Simulation summary

According to vdW-DF2, MgSiN2 (space group R-3m, No. 166) has a density of states within about 0.2 eV of the Fermi level of 0.061 states/eV per atom.

At the optB88-vdW level, TaNb2VN4 (space group Pmm2, No. 25) shows a density of states within about 0.2 eV of the Fermi level of 0.099 states/eV per atom.